Formula, Space group, Case, Theory, Remark, Maximum magnetic moment per atomic site [μB], Minimum local magnetic moment (negative if antiparallel to the largest) [μB], sum of local magnetic moments per 7-atom cell [μB]
Ti, P63/mmc, "free-standing 0.58 nm diameter [0001] nanowire, 7 atoms per repeat", RPBE on rescaled r²SCAN geometries, partly reconstructed from the ideal cut; a lower magnetic state may have been missed, 1.41, -0.94, 1.57